First-principles data

Task: estimate the transition-state theory on RPBE with r²SCAN+rVV10's prefactor result for an isolated Al adatom on Ru(0001) under 1.5% biaxial compressive strain (remark: not checked against measurements).
Answer: surface-diffusion hop rate per path, lowest-barrier direction, 25 °C 1.3e+10 s⁻¹, surface-diffusion hop rate per path, lowest-barrier direction, 100 °C 4.1e+10 s⁻¹ and surface-diffusion hop rate per path, lowest-barrier direction, 250 °C 1.5e+11 s⁻¹

Q: What does transition-state theory on PBEsol give for a lone tungsten adatom on a pseudomorphic Pd monolayer film on Cu(100) (remark: not checked against measurements; the adatom is metastable, as it's lower once it enters or rearranges the surface; the adatom is partly embedded, or the surface buckles under it; probably depends on the cell's size; the added element's arrangement is assumed; the prefactor is assumed, and may be tenfold off)?
A: The surface-diffusion hop rate per path, lowest-barrier direction, 25 °C is 86000 s⁻¹, the surface-diffusion hop rate per path, lowest-barrier direction, 100 °C is 4.1e+06 s⁻¹, the surface-diffusion hop rate per path, lowest-barrier direction, 250 °C is 3.6e+08 s⁻¹ and the surface-diffusion hop rate per path, lowest-barrier direction, 400 °C is 4.6e+09 s⁻¹.